[scalar-relativistic ωB97M-V] an isolated pair of neutral Br and Ir atoms, lowest electronic state found, classical scattering by the repulsive part of the potential, by centre-of-mass energy (remark: not checked against measurements): momentum-transfer cross section (at 100 eV) = 4.83 Å², momentum-transfer cross section (at 300 eV) = 3.19 Å², momentum-transfer cross section (at 1000 eV) = 1.82 Å², momentum-transfer cross section (at 3000 eV) = 1.01 Å²
[rev-vdW-DF2] C2H2 adsorbed on the Si-terminated HfSi(210) surface (b < c < a) (remark: this method missed its lab check on binding energies): harmonic free energy of adsorption at 10 Pa (200 °C) = -1.15 eV, harmonic free energy of adsorption at 10 Pa (300 °C) = -0.89 eV, harmonic free energy of adsorption at 10 Pa (400 °C) = -0.63 eV
[HSE06-D3//r2SCAN+rVV10] adsorbed OH on an unsupported MoS2 monolayer, 0.72 intact molecules per nm² (remark: not checked against measurements): adsorption energy (negative if bound) = -0.38 eV
[r2SCAN+rVV10] HCl/SiO2(0001) (α-quartz, 0.7 molecules nm⁻² adsorbed on the clean siloxane-bridged surface), lateral cell area of 1.44 nm² (remark: a rebuilt layer, which a real surface needn't reach; from a provisional projection): mean Cl-Si ICOHP (added Cl bonded to 1 Si) = -8.52 eV, mean Cl-Si bond order ICOBI (added Cl bonded to 1 Si) = 0.94
[r2SCAN] low-density amorphous InGaZnO4 (5.24 g/cm³), O atom (bonded to 3 In and 1 Ga at 1.84 to 2.34 Å), undefected host, quenched structure no. 8 (remark: such values missed their lab check; a learned potential made the glass): quadrupole coupling C_Q of ¹⁷O = -2.22 MHz, field-gradient asymmetry η = 0.89
[HSE06 on r2SCAN geometries] amorphous ternary oxide containing indium and zinc in a mole ratio of 1 to 2, O atom (bonded to 4 Zn; 3.19 Å from the defect) at interstitial H (charge -1; as a hydroxyl; nearest metals Zn at 2.5 Å, Zn at 2.5 Å, Zn at 2.7 Å, In at 2.9 Å and Zn at 3.1 Å) (remark: such values missed their lab check; a learned potential made the glass; it may ionize in a larger cell; metals trap two of the electrons, and in HSE06 such forms are almost never as stable as charge +1; includes a lasting rearrangement of the glass; the sign means little, as η is near 1): quadrupole coupling C_Q of ¹⁷O = -1.05 MHz
[PBEsol ΔSCF on r2SCAN+rVV10 geometries] bare cubic TaN(100), distorted, O atom (bonded to N, and to Ta of the surface) of intact adsorbed N2O, coverage 0.65 per nm² (remark: not checked against measurements; the thin slab distorts; the surface is metastable, as it has a lower form; the slab is probably too thin, so it may be 0.4 eV off; at best metastable, as a reacted form is lower): core-level O 1s binding-energy shift (relative to O bonded to N in gaseous N2O, after adding the adsorbate-free surface's work function) = -7.36 eV
[HSE06] tungstenite (WS2) in P63/mmc, hexagonal, substitutional silver impurity at the tungsten site (remark: this charge state isn't settled): distance from the Ag atom to its nearest neighbour, S (charge 0) = 2.46 Å, displacement of the Ag atom from the lattice site (charge 0) = 0.15 Å, distance from the Ag atom to its nearest neighbour, S (charge -1) = 2.44 Å, displacement of the Ag atom from the lattice site (charge -1) = 0.35 Å, distance from the Ag atom to its nearest neighbour, S (charge -2) = 2.52 Å, displacement of the Ag atom from the lattice site (charge -2) = 0.28 Å
[RPBE] intermetallic NiAl in Pm-3m, cubic, substitutional tungsten impurity at the nickel site (remark: not checked against measurements): formation energy relative to that of W's most stable site (extreme Ni-rich limit, where a native defect costs no energy) = 1.20 eV, formation energy relative to that of W's most stable site (extreme Al-rich limit, where a native defect costs no energy) = 0.00 eV, formation energy relative to that of W's most stable site (chemical potentials midway between their two extremes) = 0.29 eV
[HSE06+rVV10 on r2SCAN+rVV10 geometries] single Ir atom on suspended single-layer InSe with one V_Se in the top face (remark: not checked against measurements): barrier to pass through the sheet from its deepest site = 3.50 eV
[HISS] V_Si defect in the near-interface region of SiO2-on-Si0.75Ge0.25(001) with Si0.75Ge0.25 pseudomorphically strained to Si, at a depth of 8.9 Å in the Si0.75Ge0.25 from interface 2, with 1 Ge + 3 Si as nearest neighbors (remark: one site in one model; not converged with the cell's size; the same calculation in HSE06 missed its lab check): effective correlation energy U (charge +1) = 0.40 eV
[a mean-field microkinetic model on r2SCAN+rVV10//rev-vdW-DF2 (worse than guessing on published processes)] three-reactant thermal ALD of molybdenum on the Mo(110) facet, with a Mo(C6H6)2 dose, then an O2 dose, then a NH3 dose, doses: 10 Pa for 2 s then 100 Pa for 10 s then 100 Pa for 10 s, with 5 s purges (remark: this model missed its lab check; the model has no sink for the precursor's carbon, so any that stays limits growth; saturation is unsure, as dense layers rebuild the surface; unlimited, CVD-like growth from an endless supply of gas, with solid MoC favoured; may be a numerical spike): net Mo growth per cycle (400 °C) = 40 atoms/nm²
[scalar-relativistic r2SCAN] H–Cr pair (neutral atoms, isolated), lowest-lying state found, unrestricted orbitals: expectation value of S² (0.6 Å apart) = 8.75, expectation value of S² (0.7 Å apart) = 8.75, expectation value of S² (0.8 Å apart) = 8.75, expectation value of S² (0.9 Å apart) = 8.76, expectation value of S² (1 Å apart) = 8.76, expectation value of S² (1.1 Å apart) = 8.77
[RPBE on r2SCAN geometries] substitutional silver on an ruthenium site in a-Ru50Ta50, averaged over the different sites (remark: not checked against measurements; a learned potential made the glass; only 1 site gave a value; sites were chosen for an easy hop of the host's atom): binding energy to a neighbouring Ru vacancy (positive if they attract) = 0.19 eV, barrier to hop into a neighbouring Ru vacancy = 0.58 eV
[RPBE//rev-vdW-DF2] reaction Ru(acac)(CO)* → Ru(acac)* + CO* on Al-terminated RuAl(100), acac: acetylacetonate (remark: the saddle has no imaginary mode on a rigid slab; the barrier may be too low, as DFT didn't follow the whole path): activation barrier from the adsorbed reactant = 2.35 eV
[r2SCAN+rVV10//rev-vdW-DF2] decomposition of surface-bound CH2CHCHCO to surface-bound CHCHCHCO and hydrogen adatom on Rh(111) (remark: not checked against measurements; the slab's lower magnetic state isn't used): reaction energy (each species adsorbed separately) = -0.05 eV
[HSE06] an O vacancy holding two H in amorphous In-Ga-Zn oxide (In:Ga:Zn = 2:1:3), 7 sampled sites that can trap electrons, Fermi level at the conduction band minimum (remark: a learned potential made the glass; not checked against measurements): share of sites whose stable charge is +2 = 100 %
[CCSD(T)//PBE0-D3(BJ)] gas-phase reaction Ti(iBu)(NMe2)3 → Ti(NMe2)3 + iBu: bond dissociation enthalpy at 298 K = 275.7 kJ/mol
[r2SCAN+rVV10] Ni-substituted polar orthorhombic Hf0.5Zr0.5O2 with Ni on 6.25% of cation sites and 3.12% of the O sites vacant to compensate it, stress-free, one Hf15Zr15Ni2O62 SQS, homogeneous ferroelectric reversal along the tetragonal-mediated path (remark: this method missed its lab check; the tetragonal structure is distorted; real films switch at far lower fields): intrinsic coercive field from the path's steepest slope (forward) = 11.4 MV/cm, intrinsic coercive field from the path's steepest slope (backward) = 16.7 MV/cm
[ωB97M-V//r2SCAN+rVV10] hydrogen-terminated Ge(111) surface, reaction BCl3(g) + H* → BCl2* + HCl(g) (exchange with a surface group; the two bonds swap partners) at a surface Ge atom, 1.25 nm² slab cell (remark: not checked against measurements): adsorption energy before reaction (negative if bound) = -0.12 eV, reaction energy (from the separated reactants to the separated products) = 0.49 eV, reaction energy (from the separated reactants to the adsorbed products, before desorption) = 0.33 eV, desorption energy of the gaseous product = 0.16 eV
[LAK on r2SCAN geometries] amorphous InGaZnO_x (In/Ga/Zn molar ratio 2/1/1), O atom (bonded to 1 In, 2 Ga and 1 Zn; 2.65 Å from the defect) at interstitial H (charge -1; as H on metal; nearest metals Zn at 1.6 Å, In at 2.1 Å, Ga at 2.7 Å, Zn at 2.8 Å and In at 3.2 Å) (remark: such values missed their lab check; a learned potential made the glass; usually not the lowest form at this charge; the sign means little, as η is near 1): quadrupole coupling C_Q of ¹⁷O = -3.15 MHz
[r2SCAN on r2SCAN+rVV10 geometries] amorphous HfO2 with 6.7 OH groups/nm², F atom (bonded to Mo, and to Hf of the surface) of intact adsorbed MoF6, coverage 0.84 × 10¹⁴ cm⁻² (remark: one small patch, and a learned potential made the glass; partly dissociated, with a bond stretched by over 18%; a bond of the surface opens): Bader charge of F (ground state) = -0.72 e, Bader charge of F (with the core hole, counting its charge) = -0.02 e, adsorbate's gain of Bader electrons with the core hole (which overstates the charge transfer) = 0.16
[HSE06 on r2SCAN geometries] amorphous In-Ga-Zn oxide (In:Ga:Zn = 4:1:1), O atom (bonded to 2 In and 1 Ga; 2.86 Å from the defect) at an O vacancy (charge +2; the missing O was bonded to 3 In and 1 Ga; nearest metals In at 2.2 Å, In at 2.3 Å, In at 2.4 Å, Ga at 2.4 Å and In at 3.1 Å) (remark: such values missed their lab check; a learned potential made the glass): quadrupole coupling C_Q of ¹⁷O = 4.71 MHz
[rev-vdW-DF2] Ti(N(CH3)2)Cl2 adsorbed on N/Ti-terminated TiN(100): net Bader charge on the adsorbate = -0.27 e, work function change on adsorption (one adsorbate per 1.07 nm²) = 0.26 eV, highest harmonic wavenumber of the adsorbate = 3047 cm-1